Simulation summary

Q: What does DFT-r2SCAN give for Bi7O20P4 [#2]?
A: The gap slope with pressure is -13.8 meV/GPa, the theoretical gap slope with log volume is 0.98 eV, the theoretical least direct gap slope with log volume is -0.39 eV and the hydrostatic bulk modulus is 71.1 GPa.